Within DFT (PBEsol), MoIr2Rh4Ga [P4/mmm] is found to have an enthalpy of formation of -0.3 eV atom⁻¹. Within BEEF-vdW, Cu1 Nb1 Ru2 Ta2 [P4mm, tetragonal] (remark: doubtful: it includes the strain energy of another functional's geometry) is found to have an enthalpy of formation of -0.1 eV atom⁻¹.